{"compound": "Sb_Ta in Ta(110) (site depth 4.6 Å)", "method": "rev-vdW-DF2", "remark": "this method missed its lab check on pure metals", "Sb-on-Ta defect formation energy E_f (chemical potentials: gas-phase SbH₃ − 3/2 H₂ for Sb, elemental solid for Ta) [eV]": -1.65}
{"compound": "C_Ni defect 0.2 Å beneath the Al/Ni-terminated (110) surface of NiAl", "system": "C relaxes off the site", "method": "BEEF-vdW on rescaled rev-vdW-DF2 geometries", "remark": "the same calculation in rev-vdW-DF2 missed its lab check on pure metals", "ΔE_subst with CH₄(g) → C + 2 H₂(g) as the C source and ferromagnetic Ni(s) as the Ni sink [eV]": 3.80, "segregation energy relative to the equivalent site 4.2 Å below the surface (negative if this site is favored) [eV]": -0.95}